Computed values

When ScZrFe4 [F-43m] is calculated with r²SCAN, the compression modulus is 131 GPa.

When YBi3Ru4O14 [R-3m] is calculated with r²SCAN, the compression modulus is 192 GPa.

We ran r2SCAN+rVV10 on TiTa2Se4 [C2/m] and found that its compression modulus is 99 GPa.

When Hg2CdTeSe2 [Imm2] is calculated with r2SCAN+rVV10, the compression modulus is 49 GPa.

We ran r2SCAN+rVV10 on ilmenite-type TlSbO3 and found that its compression modulus is 43 GPa.

We ran r²SCAN on Ti3Te2 [I4/mmm] and found that its compression modulus is 39 GPa.

When Sr2Cu2CoO2S2 [I4/mmm] is calculated with r²SCAN, the compression modulus is 90 GPa.

When ordered Hf0.75Zr0.25N [R-3m] is calculated with r²SCAN, the compression modulus is 276 GPa.

We ran r2SCAN+rVV10 on CaZnSn [P63/mmc] and found that its compression modulus is 48 GPa.

When BaAg2Mn(AsO4)2 [P-3] is calculated with r2SCAN+rVV10, the compression modulus is 91 GPa.

We ran r²SCAN on Ti4AgIn [Cmmm] and found that its compression modulus is 109 GPa.

When Lu7Y8InO16(O2)8 [Cm] is calculated with r²SCAN, the compression modulus is 165 GPa.